{"formula": "three-coordinated O vacancy next to the Sr dopant in HfO2 (Δμ(O) = −2 eV)", "xc": "VASP (HSE06 single points, Freysoldt)", "U value of the defect [eV]": 0.981, "E_binding [eV]": 1.96}